First-principles data

Crystal; Symmetry; Case; Theory; Remark; Calculated band gap [eV]
GaB5N4P2; #187; -; evGW0@r2SCAN; -; 1.5
CsRbLi2GeO4; #2; -; mBJ; -; 5.9
MoVPt2Se8; #10; -; PBEsol+DMFT; -; 0.0
CoPt6In; #123; -; OFR2; not the ground state; 0.0
LaCdGa; P63/mmc; -; HSE06; -; 0.0
SnCdSeTe; #160; -; rVV10; -; 0.0
CaTiGeO5; #15; -; HSE06; -; 4.5
elpasolite Cs2KCrF6; -; -; HSE06; -; 5.9
TiTa2NiSi4; Pmm2; at 3 GPa; HSE12s; -; 0.0
Cr3Te4; #148; -; HISS; -; 0.0
HfZrFe4; P-3m1; -; HISS; -; 0.0
Y9Al3SO2; #164; -0.75% uniaxial strain parallel to [0001]; HISS; -; 0.0